r2SCAN+rVV10 predicts that CuRh$_2$Si in Fm$\bar{3}$m has a N(E) within ~0.2 eV of E$_F$ of 0.361 states/eV per atom, a Fermi velocity averaged over the Fermi surface of 5.584 10⁵ m/s, a Drude plasma energy ħω_p averaged over directions of 5.526 eV and a direction-averaged resistivity scaling figure of merit (ρ$_{0λ}$) of 11.60 10⁻¹⁶ Ω m². PET-OMAD-S (machine-learned potential) gives Sc4PSe3 in Pm-3m (+2% biaxial strain in the (111) plane, other dimensions held) a lowest zone-centre optic mode frequency (negative when imaginary) of 85.57 cm⁻¹. r2SCAN+D3(BJ) predicts that ordered Hf$_{0.5}$Zr$_{0.5}$S$_2$ in C2/m (uniaxially strained by -3% along [010]) has an average volume per atom of 22.5 A^3/atom. r2SCAN gives Br$_6$Rb$_3$Sc in R$\bar{3}$ an average volume per atom of 38.7 A^3/atom. MACE-MPA-0 (machine-learned potential) predicts that BaSr2CaTe4 in P2/m has an average volume per atom of 38.3 A^3/atom. r2SCAN gives Ag$_3$FrS$_2$ in P$\bar{3}$m1 (remark: without LO-TO splitting) a highest-frequency Γ mode without LO–TO splitting of 353 cm⁻¹. PBEsol predicts that Hf4RhIn in P4/mmm (-1.2% biaxial strain in the (001) plane) (remark: without LO-TO splitting) has a highest-frequency Γ mode without LO–TO splitting of 168 cm⁻¹. LDA predicts that CuAlSe2 in Pm (at 0.5 GPa) (remark: without LO-TO splitting) has a highest-frequency Γ mode without LO–TO splitting of 382 cm⁻¹.